Computed values

CaPd2As2 [I4/mmm], (100) surface, 6.4 Å film
functional: r2SCAN
remark: doubtful: it includes the strain energy of another functional's geometry
specific surface energy: 0.90 J/m2

(10-10) wurtzite GaN surface [P63mc], 11.2 Å film
functional: PBE
ionization potential (IP): 5.67 eV
experiment: GaN (P63mc): ionisation energy 7.5 eV (p-type; sum of electron affinity and band gap)

Al2In2P2AsSb [Pm]
functional: LDA
hole eff. mass (directional harmonic avg.): 0.148 m_0
highest phonon frequency at q = 0 for the cell used in the calculation: 407.1 cm-1

Al5As4P [I-4]
functional: SevenNet-0 (machine-learned potential)
atomic volume: 22.9 Å3/atom

rock-salt SrTe [Fm-3m], Hg substituting for Sr, 1 in 16
functional: PET-MAD-S 1.6 (machine-learned potential)
substitution energy E_sub: 4.63 eV

Cu3PS4 [Pmn21], neutral H interstitial, 32-atom cell
functional: r2SCAN
remark: doubtful: the moment doesn't fit the electron count, so bands are partly filled on this k-mesh
total spin magnetic moment of the cell: 0.852 μB
largest local spin magnetic moment μ_spin: 0.137 μB

CdCl2-type NiI2 [R-3m], neutral Li interstitial, 24-atom cell
functional: rev-vdW-DF2
maximum host-atom displacement: 0.155 Å

(110) AuGeSc surface [F-43m], 8.9 Å film
functional: optB88-vdW
E_vac − EF: 3.95 eV

Mo2N6Ta3W [P3]
functional: rVV10
remark: doubtful: it includes the strain energy of another functional's geometry
ΔE_mix vs. P-6 TaMoN2 and P-6 TaWN2: -1.867 meV per atom

HfZr2CN2 [P3m1], neutral Hf-on-Zr antisite (next to 3 C and 3 N), 24-atom cell, from the pure elements
functional: PBEsol
defect formation energy: -0.12 eV

HfO4Zr [Pmmn]
functional: PBE0@PBE
calculated minimum direct band gap: 7.024 eV

HfSe6SnZr [P3m1], neutral vacant Se site (site 5 of 6), 36-atom cell, from the pure elements
functional: PBE
remark: doubtful: it includes the strain energy of another functional's geometry
defect formation energy: 3.21 eV

Al9BaFe2 [P6/mmm], Co at the Fe position, 1 in 4
functional: r2SCAN
unit-cell parameter a: 7.921 Å
length of lattice vector c: 3.942 Å
avg. dopant–NN distance (9 neighbors): 2.453 Å
change in cell volume per atom: -0.380 %

CoPdPt6Si8 [Pm]
functional: r2SCAN
DOS within ~0.4 eV of EF: 0.243 states/eV per atom
ΔE_mix vs. P21/m Pt3PdSi4 and P21/m Pt3CoSi4: 3.032 meV per atom

InLi2Ni [F-43m], neutral vacant Ni site, 32-atom cell, from the pure elements
functional: PBEsol
defect formation energy: 0.53 eV

Sb2Se2Te [R3m], two-dimensional (2D) nanosheet, 3 layers
functional: PBE+D3(BJ)
remark: doubtful
electron affinity (EA): 4.21 eV

ScInAl2N4 [P2/m], neutral In-on-Al antisite (site 1 of 2), 32-atom cell, from the pure elements
functional: PET-OMAD-S (machine-learned potential)
defect formation energy: 3.80 eV

AlSb [I-4m2], under +1.6% of biaxial strain in the (001) plane
functional: PBEsol
unit-cell parameter a: 4.425 Å
length of lattice vector c: 6.055 Å

Br4CsK3 [Im-3m], Se at the Br position, 6.25% Se
functional: PBEsol
total spin magnetic moment of the cell: 0.999 μB
largest local spin magnetic moment μ_spin: 0.477 μB

beta-NNb2 [P-31m], Bi at the Nb position, 1 in 18
functional: r2SCAN
DOS within ~0.4 eV of EF: 0.438 states/eV per atom

(100) CoCuSi2 surface [Pmn21], 10.2 Å film
functional: PBEsol
remark: doubtful: it includes the strain energy of another functional's geometry
specific surface energy: 1.89 J/m2

BiSbSe2Te [R3m], As at the Te position, 25% As
functional: PBE+D3(BJ)
unit-cell parameter a: 4.118 Å
length of lattice vector c: 28.56 Å
avg. dopant–NN distance (6 neighbors): 3.026 Å
change in cell volume per atom: -3.191 %

Hf2N4VZr [Cmmm]
functional: r2SCAN
DOS within ~0.4 eV of EF: 0.267 states/eV per atom
spin polarization near EF: 0.18 %
largest local spin magnetic moment μ_spin: 1.665 μB

Hf2SSe2Te [Pm], two-dimensional (2D) nanosheet, 4 layers
functional: PBE+rVV10L
remark: doubtful
E_vac − EF: 4.95 eV

(010) FeB-type SiTi surface [Pnma], 9.1 Å film
functional: PBEsol
DOS within ~0.2 eV of EF: 0.609 states/eV per atom

(100) AsGa2P surface [P-4m2], 17.7 Å film
functional: PBEsol
ionization potential (IP): 5.02 eV

(110) B2 TiZn surface [Pm-3m], 8.8 Å film
functional: MACE-MPA-0 (machine-learned potential)
specific surface energy: 1.60 J/m2

O6V2Zn [C2], Mo at the vanadium position, 1 in 8
functional: r2SCAN
remark: doubtful: it includes the strain energy of another functional's geometry
substitution energy E_sub: 2.00 eV

C54-Si2Ti, neutral vacant Ti site, 36-atom cell
functional: PBEsol
DOS within ~0.4 eV of EF: 0.412 states/eV per atom

SiO2, (100) film, about 8 Å thick, with S for the outermost O
functional: HSE06@PBE
calculated bandgap: 1.69 eV

Al3Pt2 [P-3m1], neutral Al-on-Pt antisite, 30-atom cell
functional: r2SCAN
DOS within ~0.4 eV of EF: 0.176 states/eV per atom

CdMg2O4Zn [Pm], Cu at the Zn position, 1 in 4
functional: PBE
unit-cell parameter a: 5.407 Å
b-axis length: 3.379 Å
length of lattice vector c: 5.836 Å
avg. dopant–NN distance (4 neighbors): 2.006 Å
change in cell volume per atom: -0.264 %